DFT results

Crystal & Space group & System & Functional & Remark & ΔE_sub [eV] \\
\hline
CaNiAsN & P4/nmm & Ti substituting for Ca, 1 in 8 & r2SCAN & - & 0.7 \\
TiPt9Pd2 & P4/mmm, No. 123 & Ni atom occupying a Pd lattice site (Ni(Pd)), 1 in 4 & PET-OMat-S (machine-learned potential) & - & 0.0 \\
MnFe2Si & Fm-3m & Pd substituting for Si, 1 in 8 & r2SCAN & - & 2.9 \\
NbPd3Zn2 & P4/mmm & Mo substituting for Nb, 1 in 4 & PET-OMAD-S (machine-learned potential) & - & 0.6 \\
lithium orthoniobate & I-43m, No. 217 & Ga atom occupying a Nb lattice site (Ga(Nb)), 1 in 4 & HSE06 & - & 8.5 \\
NaAgIn2Te4 & I-4, No. 82 & Pb atom occupying an Ag lattice site (Pb(Ag)), 1 in 4 & r2SCAN & - & 0.8 \\
Hg6SSe2Te3 & P1, No. 1 & I atom occupying a Te lattice site (I(Te)) (site 1 of 3), 1 in 9 & r²SCAN+SOC & doubtful: it includes the strain energy of another functional's geometry & 0.0 \\
La9Al3O2 & P-3m1 & N substituting for O, 1 in 4 & HSE06 & - & 2.6 \\
TiNbCo5Al & P4/mmm, No. 123 & Zr atom occupying a Ti lattice site (Zr(Ti)), 1 in 4 & PBEsol & - & 0.9 \\
D022 tantalum trialuminide & I4/mmm, No. 139 & As atom occupying an Al lattice site (As(Al)) (site 2 of 2), 1 in 27 & r²SCAN+SOC & - & 1.4 \\
Zr5InPb3 & P6_3/mcm, No. 193 & Ge atom occupying an In lattice site (Ge(In)), 1 in 4 & r2SCAN & - & -1.4 \\
RuNiCu & P3m1 & Ag substituting for Ru, 1 in 9 & SevenNet-l3i5 (machine-learned potential) & - & 1.2 \\
In4GaAl2As7 & Cm, No. 8 & Si atom occupying an As lattice site (Si(As)) (site 3 of 7), 1 in 21 & HSE06 & doubtful: it includes the strain energy of another functional's geometry & 2.2 \\
Pb7S4Se3 & P1, No. 1 & Te atom occupying a Se lattice site (Te(Se)) (site 2 of 3), 1 in 6 & r²SCAN+rVV10 & - & 0.8 \\
GaAl3Sb4 & Cc, No. 9 & Mg atom occupying an Al lattice site (Mg(Al)) (site 1 of 3), 1 in 12 & BLYP & doubtful: it includes the strain energy of another functional's geometry & 0.3 \\
YSb4Te7 & P-3m1, No. 164 & Pb atom occupying a Sb lattice site (Pb(Sb)) (3-fold site), 1 in 12 & LDA & doubtful: it includes the strain energy of another functional's geometry & -1.1 \\